crystal  space group  theory  remark  result
FeCo2InC  P4/mmm  DFT (r2SCAN)  -  ħω_p 3.56 eV; RMS Fermi velocity 3.02 ×10⁵ m/s; interconnect figure of merit ρλ 14.2 ×10⁻¹⁶ Ω m²; plasma frequency along the direction where it is lowest 3.55 eV; ωp,max 3.57 eV; ρλ along the most favorable axis 13.2 ×10⁻¹⁶ Ω m²
AgAu2AlTe4  I-42m, #121  r2SCAN+rVV10  -  electric field gradient Vzz at Ag 1.25 ×10²¹ V/m²; (Vxx − Vyy)/Vzz at the Ag site 0.00; electric field gradient Vzz at Al -0.20 ×10²¹ V/m²; (Vxx − Vyy)/Vzz at the Al site 0.00; abs(CQ) for Al 0.708 MHz; Al NQR frequency ν_NQR (highest line) 0.212 MHz
La4SnSeS2  P2/m  r2SCAN+rVV10  -  electric field gradient Vzz at Sn 0.97 ×10²¹ V/m²; (Vxx − Vyy)/Vzz at the Sn site 0.49; electric field gradient Vzz at Se -2.91 ×10²¹ V/m²; (Vxx − Vyy)/Vzz at the Se site 0.62
La2CuGa3  Fmmm, #69  DFT (r2SCAN)  -  ħω_p 2.82 eV; RMS Fermi velocity 3.00 ×10⁵ m/s; interconnect figure of merit ρλ 22.1 ×10⁻¹⁶ Ω m²; plasma frequency along the direction where it is lowest 2.75 eV; ωp,max 2.88 eV; ρλ along the most favorable axis 18.1 ×10⁻¹⁶ Ω m²
La4Bi2SbN2  C2/m  r2SCAN+rVV10  -  elastic constant C44 19.7 GPa; elastic constant C55 26.1 GPa; elastic constant C66 22.6 GPa; elastic constant C15 -5.5 GPa; elastic constant C25 -3.6 GPa; elastic constant C35 4.9 GPa
K2SiCl6  Fm-3m, #225  r2SCAN+rVV10  -  valence-band separation Ev1 − Ev2 0.00 eV
RbK2MoO4  Fmm2, #42  r2SCAN+U shifted to the HSE06 gap  -  refractive index n (λ → ∞) 1.79; clamped-ion dielectric permittivity ε(∞) 3.20; refractive index at 589 nm 1.85; double refraction at long wavelengths 0.072; birefringence value (Δn) at λ = 589 nm 0.070; direct absorption onset at α = 1 μm⁻¹ 2.72 eV
NbV2Te6  C2/m, #12  r2SCAN+rVV10  -  dNN(V–Te) 2.68 angstrom; dNN(Nb–Te) 2.79 angstrom
ScIrZn2  I4/mmm, #139  DFT (r2SCAN)  -  formation enthalpy -0.59 eV/atom
HoCuGe  P63mc  DFT (r2SCAN)  metallic, and in good metals electrons carry most of the heat  electron thermal conductivity ke at room temperature (WF law) 21 W m-1 K-1; B/G 1.61; speed of sound (longitudinal) 4.42 km s⁻¹; shear wave velocity 2.58 km s⁻¹; vm 2.86 km s⁻¹; Debye temperature 322 K; minimum lattice thermal conductivity κ_min 0.76 W m-1 K-1
Ag3O2(SeO4)  Cmc2_1, #36  DFT (r2SCAN)  -  formation enthalpy -0.33 eV/atom
Ti6PtSe2  P-62m, #189  DFT (r2SCAN)  -  DOS at EF with SOC 0.48 per eV per atom